First-principles data

We ran PBE0-D3(BJ) on gaseous GaMe2(hfac) (hfac: hexafluoroacetylacetonato) and found that its Ga-C distance (centre to ligand) is 1.941 Å, its Ga-O distance (centre to ligand) is 1.995 Å, its intrinsic atomic orbital charge on the central Ga is 1.02 e and its Bader charge on the central Ga is 1.54 e. We ran PBE0-D3(BJ) on gaseous GaMe2(NSi2H6) (NSi2H6: disilylamido) and found that its Ga-C distance (centre to ligand) is 1.949 Å, its Ga-N distance (centre to ligand) is 1.865 Å, its intrinsic atomic orbital charge on the central Ga is 0.94 e and its Bader charge on the central Ga is 1.42 e.